DFT results

Sc₅IrAu₄ (space group P4/mmm) by r2SCAN meta-GGA → Fermi-level density of states 0.60 per eV per atom
Sc₄Co₃Pd (space group P4/mmm) by r2SCAN meta-GGA → Bader partial charge averaged over Sc sites 1.47 e, Bader partial charge averaged over Co sites -1.37 e, Bader partial charge averaged over Pd sites -1.77 e
CaEuCr₂O₆ (space group Pmn2₁) by r2SCAN+U → magnetic moment 1.10 Bohr magnetons per atom
PtAu₂ (space group R3̄m) by r2SCAN meta-GGA → interband imaginary permittivity ε″ at 0.5 eV 77, interband imaginary permittivity ε″ at 0.75 eV 32, interband imaginary permittivity ε″ at 1 eV 21, interband imaginary permittivity ε″ at 1.25 eV 21, interband imaginary permittivity ε″ at 1.5 eV 21, interband imaginary permittivity ε″ at 2 eV 16
LiAcSnSe3 (space group P21/m) by r2SCAN+rVV10 → avg. Bader vol. (Li) 3.6 Å³, avg. Bader vol. (Ac) 26.0 Å³, avg. Bader vol. (Sn) 24.7 Å³, avg. Bader vol. (Se) 36.9 Å³
Fe(CO₃)(O₂) (space group P1) by r2SCAN+U+rVV10 → DOS effective mass md* of the conduction band 15 m0, conduction band effective density of states Nc at 300 K 1.4e+21 per cm³, separation between the lowest conduction band and the next one of the same spin 0.41 eV, hole effective mass 12 m0, hole DOS mass mdh 16 m0, 300 K effective density of valence-band states NV 1.6e+21 per cm³
ThCd2Pb (space group P4/mmm) by r2SCAN meta-GGA → bandwidth of hyperbolic dispersion 0.00 eV, average imaginary part of the interband relative permittivity (800–2500 nm) 41
Li₃PdSc₃O₈ (space group R3̄m) by r2SCAN meta-GGA → E_f -2.67 eV atom⁻¹
Ni3RhIr2 (space group Fddd) by r2SCAN meta-GGA → mean atomic volume 12.3 Å³/atom
Cs₂In₂(Te₄O₁₀)(TeO₃)₂ (space group P1̄) by r2SCAN meta-GGA → CBM effective mass 3.70 m0
YScRh (space group Pnma) by r2SCAN meta-GGA → real dielectric function ε1(633 nm) 0.24, dielectric loss factor ε″ at 633 nm wavelength 17
C₁₅H₁₄N₄O (space group P2₁) by HSE06 hybrid DFT → calculated lowest direct bandgap 3.39 eV, bandgap calculated with spin–orbit coupling (SOC) 3.34 eV